compound, system, functional, remark, chain tilt angle from the surface normal [°]
pristine (0001) facet of Re, "ordered monolayer of the thiol C18H38S (R-SH → RS* + ½ H2, R = octadecyl), 1-molecule cell, 5.08 molecules/nm²", rev-vdW-DF2, this kind of calculation missed its lab check; such tilts were far too large, 28